r2SCAN+D3(BJ)-ATM gives a sheet of NbMoSe4 (Cm) (1 layer) a cleavage energy of 0.4 J/m². MACE-MPA-0+D3(BJ) (machine-learned potential) predicts that an ultrathin sheet of Ge5SiP6 (Cm) (N = 2 layers) has a cleavage energy of 0.6 J/m².